compound & symmetry & system & method & result \\
\hline
La$_2$Sc$_3$ & R-3m & substitutional zirconium impurity at the scandium site (ZrSc) (next to 3 La and 9 Sc), 1 in 21 & r2SCAN & cell parameter a 3.475 Å; c 41.33 Å; average distance from the dopant site to its 12 nearest neighbors 3.370 Å; relative variation of the volume per atom -0.400 % \\
Zr$_2$ZnAl(1 0 0) surface & I4/mmm & 8.6 Å film & LDA & density of states within about 0.2 eV of the Fermi energy 0.940 states/eV per atom \\